Computed values

According to HSE06 on r2SCAN geometries, an O vacancy holding one H (charge 0; as H on metal; the missing O was bonded to 2 In and 1 Zn; nearest metals In at 1.8 Å, In at 2.0 Å, In at 2.6 Å, Ga at 3.2 Å and Ga at 3.3 Å) in amorphous InGaZnO4 generated with a cooling rate of 270 K/ps (remark: not checked against measurements; a learned potential made the glass; this form is never the stable one in HSE06) has a standard deviation σ of the entire In, Ga and H hyperfine pattern in ESR of 454.4 mT, a standard deviation of the full EPR spectrum due to In, Ga and H hyperfine splittings excluding the largest-contributing nucleus of 56.7 mT and a spin PR (fraction of the ~170-atom supercell) of 0.033.

According to LAK on r2SCAN geometries, an O vacancy (charge +1; the missing O was bonded to 1 Ga and 2 Zn; nearest metals Ga at 1.7 Å, Zn at 2.0 Å, Zn at 2.3 Å, Ga at 3.2 Å and Ga at 3.5 Å) in a-Ga-Zn-O (cation ratio Ga:Zn = 1:2) (remark: not checked against measurements; a learned potential made the glass; this form is never the stable one in HSE06) has a standard deviation σ of the entire In, Ga and H hyperfine pattern in ESR of 73.4 mT, a standard deviation of the full EPR spectrum due to In, Ga and H hyperfine splittings excluding the largest-contributing nucleus of 0.7 mT and a spin PR (fraction of the ~160-atom supercell) of 0.047.

According to LAK on r2SCAN geometries, an O vacancy (charge +1; the missing O was bonded to 1 In, 2 Ga and 1 Zn; nearest metals Ga at 1.8 Å, Ga at 2.3 Å, In at 2.3 Å, Zn at 2.8 Å and Ga at 3.4 Å) in amorphous mixed oxide of indium, gallium and zinc in the atomic proportions 2:3:1 (remark: not checked against measurements; a learned potential made the glass; this form is never the stable one in HSE06) has a standard deviation σ of the entire In, Ga and H hyperfine pattern in ESR of 88.8 mT, a standard deviation of the full EPR spectrum due to In, Ga and H hyperfine splittings excluding the largest-contributing nucleus of 60.1 mT and a spin PR (fraction of the ~170-atom supercell) of 0.043.

At the LAK on r2SCAN geometries level, an O vacancy holding one H (charge 0; as H on metal; the missing O was bonded to 3 In; nearest metals In at 1.6 Å, In at 2.1 Å, In at 2.4 Å, In at 3.1 Å and In at 3.8 Å) in In2O3 in the amorphous phase (remark: not checked against measurements; a learned potential made the glass; this form is never the stable one in HSE06) shows a standard deviation σ of the entire In, Ga and H hyperfine pattern in ESR of 206.0 mT, a standard deviation of the full EPR spectrum due to In, Ga and H hyperfine splittings excluding the largest-contributing nucleus of 128.3 mT and a spin PR (fraction of the ~180-atom supercell) of 0.059.

At the HSE06 on r2SCAN geometries level, interstitial H (charge 0; as H on metal; nearest metals Zn at 1.7 Å, In at 2.0 Å, Zn at 2.3 Å, In at 2.8 Å and In at 2.9 Å) in a-In-Zn-O (cation ratio In:Zn = 1:2) (remark: not checked against measurements; a learned potential made the glass; the structure isn't a minimum in HSE06; this form is never the stable one in HSE06) shows a standard deviation σ of the entire In, Ga and H hyperfine pattern in ESR of 33.4 mT, a standard deviation of the full EPR spectrum due to In, Ga and H hyperfine splittings excluding the largest-contributing nucleus of 13.7 mT and a spin PR (fraction of the ~160-atom supercell) of 0.050.

According to DFT (r2SCAN), an O vacancy (charge +1) in a-In-Ga-O (cation ratio In:Ga = 1:5) (remark: not checked against measurements; a learned potential made the glass; such forms are almost never the stable ones; some sites may ionize in a larger cell; some sites aren't minima in HSE06) has an rms width of the whole ESR spectrum from In, Ga and H hyperfine splittings (mean of 25 sites) of 128.9 mT, a minimum standard deviation of the full EPR spectrum due to In, Ga and H hyperfine coupling among 25 sites of 51.5 mT, a highest root-mean-square width of the overall ESR hyperfine envelope from In, Ga and H nuclei among 25 sites of 392.3 mT and a 1σ variation in the total rms hyperfine broadening of the ESR spectrum by In, Ga and H nuclei over 25 sites of 89.0 mT.

At the DFT (r2SCAN) level, an O vacancy (charge +1; the missing O was bonded to 4 Zn; nearest metals Zn at 1.6 Å, Zn at 2.1 Å, Zn at 2.7 Å, Zn at 2.7 Å and Ga at 3.2 Å) in a-Ga-Zn-O (cation ratio Ga:Zn = 1:5) (remark: not checked against measurements; a learned potential made the glass; this form is never the stable one in HSE06) shows a standard deviation σ of the entire In, Ga and H hyperfine pattern in ESR of 1.3 mT, a standard deviation of the full EPR spectrum due to In, Ga and H hyperfine splittings excluding the largest-contributing nucleus of 0.6 mT and a spin PR (fraction of the ~150-atom supercell) of 0.061.

At the HSE06 on r2SCAN geometries level, an O vacancy (charge +1; the missing O was bonded to 2 Ga and 2 Zn; nearest metals Ga at 1.8 Å, Zn at 2.0 Å, Zn at 2.2 Å, Ga at 2.3 Å and Ga at 3.2 Å) in a-Ga-Zn-O (cation ratio Ga:Zn = 5:1) (remark: not checked against measurements; a learned potential made the glass; this form is never the stable one in HSE06) shows a standard deviation σ of the entire In, Ga and H hyperfine pattern in ESR of 104.2 mT, a standard deviation of the full EPR spectrum due to In, Ga and H hyperfine splittings excluding the largest-contributing nucleus of 5.3 mT and a spin PR (fraction of the ~170-atom supercell) of 0.032.

At the DFT (r2SCAN) level, an O vacancy (charge +1; the missing O was bonded to 3 Ga; nearest metals Ga at 1.7 Å, Ga at 1.9 Å, Ga at 2.4 Å, Ga at 3.3 Å and Ga at 3.6 Å) in Ga2O3 in the amorphous phase (remark: not checked against measurements; a learned potential made the glass; this form is never the stable one in HSE06) shows a standard deviation σ of the entire In, Ga and H hyperfine pattern in ESR of 61.1 mT, a standard deviation of the full EPR spectrum due to In, Ga and H hyperfine splittings excluding the largest-contributing nucleus of 40.5 mT and a spin PR (fraction of the ~180-atom supercell) of 0.047.

According to LAK on r2SCAN geometries, an O vacancy (charge +1; the missing O was bonded to 1 In and 2 Zn; nearest metals Zn at 1.8 Å, In at 2.1 Å, Zn at 2.5 Å, In at 3.5 Å and In at 3.5 Å) in a-In-Zn-O (cation ratio In:Zn = 2:1) (remark: not checked against measurements; a learned potential made the glass; this form is never the stable one in HSE06) has a standard deviation σ of the entire In, Ga and H hyperfine pattern in ESR of 234.7 mT, a standard deviation of the full EPR spectrum due to In, Ga and H hyperfine splittings excluding the largest-contributing nucleus of 5.7 mT and a spin PR (fraction of the ~170-atom supercell) of 0.047.

According to LAK on r2SCAN geometries, an O vacancy holding one H (charge 0; as H on metal; the missing O was bonded to 2 Ga and 2 Zn; nearest metals Ga at 1.9 Å, Zn at 2.1 Å, Ga at 2.1 Å, Zn at 3.2 Å and Ga at 3.2 Å) in a-Ga-Zn-O (cation ratio Ga:Zn = 2:1) (remark: not checked against measurements; a learned potential made the glass; this form is never the stable one in HSE06) has a standard deviation σ of the entire In, Ga and H hyperfine pattern in ESR of 95.6 mT, a standard deviation of the full EPR spectrum due to In, Ga and H hyperfine splittings excluding the largest-contributing nucleus of 3.1 mT and a spin PR (fraction of the ~170-atom supercell) of 0.035.

According to LAK on r2SCAN geometries, an O vacancy holding two H (charge +1; as two H on metals; the missing O was bonded to 1 In and 3 Zn; nearest metals In at 1.9 Å, Zn at 2.1 Å, Zn at 2.2 Å, Zn at 2.4 Å and In at 3.3 Å) in a-In-Zn-O (cation ratio In:Zn = 1:3) (remark: not checked against measurements; a learned potential made the glass; the structure isn't a minimum in HSE06; this form is never the stable one in HSE06) has a standard deviation σ of the entire In, Ga and H hyperfine pattern in ESR of 12.0 mT, a standard deviation of the full EPR spectrum due to In, Ga and H hyperfine splittings excluding the largest-contributing nucleus of 3.2 mT and a spin PR (fraction of the ~150-atom supercell) of 0.048.

According to HSE06 on r2SCAN geometries, interstitial H (charge 0; as H on metal; nearest metals Zn at 1.7 Å, Zn at 1.7 Å, In at 2.8 Å, Zn at 3.0 Å and In at 3.0 Å) in a-In-Zn-O (cation ratio In:Zn = 1:5) (remark: not checked against measurements; a learned potential made the glass; the structure isn't a minimum in HSE06; this form is never the stable one in HSE06) has a standard deviation σ of the entire In, Ga and H hyperfine pattern in ESR of 11.3 mT, a standard deviation of the full EPR spectrum due to In, Ga and H hyperfine splittings excluding the largest-contributing nucleus of 8.5 mT and a spin PR (fraction of the ~150-atom supercell) of 0.051.

At the HSE06 on r2SCAN geometries level, an O vacancy holding one H (charge 0; with one electron trapped on metals) in amorphous mixed oxide of indium, gallium and zinc in the atomic proportions 5:1:6 (remark: not checked against measurements; a learned potential made the glass; such forms are almost never the stable ones; most sites may ionize in a larger cell; some sites aren't minima in HSE06) shows an rms width of the whole ESR spectrum from In, Ga and H hyperfine splittings (mean of 6 sites) of 248.4 mT, a minimum standard deviation of the full EPR spectrum due to In, Ga and H hyperfine coupling among 6 sites of 40.7 mT, a highest root-mean-square width of the overall ESR hyperfine envelope from In, Ga and H nuclei among 6 sites of 497.3 mT and a 1σ variation in the total rms hyperfine broadening of the ESR spectrum by In, Ga and H nuclei over 6 sites of 176.9 mT.

At the DFT (r2SCAN) level, an O vacancy holding one H (charge 0; as H on metal; the missing O was bonded to 1 In, 1 Ga and 2 Zn; nearest metals Zn at 1.9 Å, Ga at 2.0 Å, In at 2.1 Å, Zn at 2.3 Å and Zn at 3.4 Å) in amorphous In-Ga-Zn oxide (In:Ga:Zn = 1:1:2) (remark: not checked against measurements; a learned potential made the glass; it may ionize in a larger cell; this form is never the stable one in HSE06) shows a standard deviation σ of the entire In, Ga and H hyperfine pattern in ESR of 238.9 mT, a standard deviation of the full EPR spectrum due to In, Ga and H hyperfine splittings excluding the largest-contributing nucleus of 16.6 mT and a spin PR (fraction of the ~160-atom supercell) of 0.071.

According to HSE06 on r2SCAN geometries, an O vacancy holding one H (charge 0; as H on metal; the missing O was bonded to 1 Ga and 3 Zn; nearest metals Zn at 1.4 Å, Ga at 1.8 Å, Ga at 3.2 Å, Zn at 3.4 Å and Ga at 3.6 Å) in amorphous mixed oxide of indium, gallium and zinc in the atomic proportions 1:3:2 (remark: not checked against measurements; a learned potential made the glass; this form is never the stable one in HSE06) has a standard deviation σ of the entire In, Ga and H hyperfine pattern in ESR of 64.2 mT, a standard deviation of the full EPR spectrum due to In, Ga and H hyperfine splittings excluding the largest-contributing nucleus of 3.7 mT and a spin PR (fraction of the ~170-atom supercell) of 0.031.

At the DFT (r2SCAN) level, an O vacancy holding one H (charge 0; as H on metal; the missing O was bonded to 1 Ga and 3 Zn; nearest metals Zn at 1.7 Å, Ga at 1.8 Å, Zn at 2.0 Å, In at 3.2 Å and Ga at 3.5 Å) in amorphous mixed oxide of indium, gallium and zinc in the atomic proportions 3:2:1 (remark: not checked against measurements; a learned potential made the glass; this form is never the stable one in HSE06) shows a standard deviation σ of the entire In, Ga and H hyperfine pattern in ESR of 64.7 mT, a standard deviation of the full EPR spectrum due to In, Ga and H hyperfine splittings excluding the largest-contributing nucleus of 7.4 mT and a spin PR (fraction of the ~170-atom supercell) of 0.042.

At the HSE06 on r2SCAN geometries level, an O vacancy holding one H (charge 0; with one electron trapped on metals) in amorphous In-Ga-Zn oxide (In:Ga:Zn = 3:1:1) (remark: not checked against measurements; a learned potential made the glass; such forms are almost never the stable ones; most sites may ionize in a larger cell) shows an rms width of the whole ESR spectrum from In, Ga and H hyperfine splittings (mean of 5 sites) of 350.7 mT, a minimum standard deviation of the full EPR spectrum due to In, Ga and H hyperfine coupling among 5 sites of 148.6 mT, a highest root-mean-square width of the overall ESR hyperfine envelope from In, Ga and H nuclei among 5 sites of 506.8 mT and a 1σ variation in the total rms hyperfine broadening of the ESR spectrum by In, Ga and H nuclei over 5 sites of 144.5 mT.

At the HSE06 on r2SCAN geometries level, an O vacancy (charge +1; the missing O was bonded to 2 In and 1 Ga; nearest metals Ga at 1.7 Å, In at 2.0 Å, In at 2.3 Å, Ga at 3.4 Å and Ga at 3.4 Å) in amorphous In-Ga oxide (In:Ga = 1:2) (remark: not checked against measurements; a learned potential made the glass; this form is never the stable one in HSE06) shows a standard deviation σ of the entire In, Ga and H hyperfine pattern in ESR of 149.9 mT, a standard deviation of the full EPR spectrum due to In, Ga and H hyperfine splittings excluding the largest-contributing nucleus of 54.1 mT and a spin PR (fraction of the ~180-atom supercell) of 0.044.

According to HSE06 on r2SCAN geometries, an O vacancy (charge +1; the missing O was bonded to 3 Ga; nearest metals Ga at 2.0 Å, Ga at 2.0 Å, Ga at 2.4 Å, In at 3.4 Å and Ga at 3.7 Å) in amorphous In-Ga oxide (In:Ga = 1:1) (remark: not checked against measurements; a learned potential made the glass; it may ionize in a larger cell; this form is never the stable one in HSE06) has a standard deviation σ of the entire In, Ga and H hyperfine pattern in ESR of 149.1 mT, a standard deviation of the full EPR spectrum due to In, Ga and H hyperfine splittings excluding the largest-contributing nucleus of 33.6 mT and a spin PR (fraction of the ~180-atom supercell) of 0.019.

At the LAK on r2SCAN geometries level, an O vacancy (charge +1; the missing O was bonded to 1 In and 2 Ga; nearest metals Ga at 1.5 Å, Ga at 1.8 Å, In at 2.2 Å, Ga at 3.4 Å and In at 3.4 Å) in amorphous mixed oxide of indium, gallium and zinc in the atomic proportions 1:4:1 (remark: not checked against measurements; a learned potential made the glass; this form is never the stable one in HSE06) shows a standard deviation σ of the entire In, Ga and H hyperfine pattern in ESR of 48.0 mT, a standard deviation of the full EPR spectrum due to In, Ga and H hyperfine splittings excluding the largest-contributing nucleus of 31.5 mT and a spin PR (fraction of the ~170-atom supercell) of 0.048.

At the DFT (r2SCAN) level, an O vacancy holding one H (charge 0; as H on metal; the missing O was bonded to 1 Ga and 3 Zn; nearest metals Zn at 1.7 Å, Zn at 2.0 Å, Ga at 2.2 Å, Zn at 2.7 Å and Ga at 3.3 Å) in a-Ga-Zn-O (cation ratio Ga:Zn = 1:1) (remark: not checked against measurements; a learned potential made the glass; this form is never the stable one in HSE06) shows a standard deviation σ of the entire In, Ga and H hyperfine pattern in ESR of 58.6 mT, a standard deviation of the full EPR spectrum due to In, Ga and H hyperfine splittings excluding the largest-contributing nucleus of 2.9 mT and a spin PR (fraction of the ~160-atom supercell) of 0.040.

At the LAK on r2SCAN geometries level, an O vacancy (charge +1; the missing O was bonded to 3 In and 1 Zn; nearest metals Zn at 1.8 Å, In at 2.2 Å, In at 2.3 Å, In at 2.5 Å and In at 3.6 Å) in amorphous In-Ga-Zn oxide (In:Ga:Zn = 5:1:3) (remark: not checked against measurements; a learned potential made the glass; it may ionize in a larger cell; this form is never the stable one in HSE06) shows a standard deviation σ of the entire In, Ga and H hyperfine pattern in ESR of 54.4 mT, a standard deviation of the full EPR spectrum due to In, Ga and H hyperfine splittings excluding the largest-contributing nucleus of 16.6 mT and a spin PR (fraction of the ~170-atom supercell) of 0.070.

According to LAK on r2SCAN geometries, an O vacancy (charge +1; the missing O was bonded to 1 Ga and 2 Zn; nearest metals Ga at 1.8 Å, Zn at 2.0 Å, Zn at 2.3 Å, Zn at 3.1 Å and Zn at 3.1 Å) in amorphous mixed oxide of indium, gallium and zinc in the atomic proportions 1:1:4 (remark: not checked against measurements; a learned potential made the glass; this form is never the stable one in HSE06) has a standard deviation σ of the entire In, Ga and H hyperfine pattern in ESR of 83.6 mT, a standard deviation of the full EPR spectrum due to In, Ga and H hyperfine splittings excluding the largest-contributing nucleus of 11.5 mT and a spin PR (fraction of the ~160-atom supercell) of 0.044.